Simulation summary

Crystal, Space group, System, Functional, Remark, Average defect scattering rate of 2 THz phonons from mass contrast alone [ns⁻¹], Average defect scattering rate of 3 THz phonons from mass contrast alone [ns⁻¹], Average defect scattering rate of 4 THz phonons from mass contrast alone [ns⁻¹], Average defect scattering rate of 6 THz phonons from mass contrast alone [ns⁻¹], Average defect scattering rate of 8 THz phonons from mass contrast alone [ns⁻¹], Average defect scattering rate of 12 THz phonons from mass contrast alone [ns⁻¹]
beta-Si3N4, "P63/m, #176", "Al-for-Si substitution, neutral, 1 unpaired electron, 1e20 defects/cm³", r2SCAN + T-matrix and Boltzmann transport, this method missed its lab check; leaves out scattering by the defect's spin or reorientation; this method makes the pure crystal's conductivity far too high; sensitive to a small gap between the defect's levels, 0.00020, 0.0014, 0.0034, 0.023, 0.086, 0.12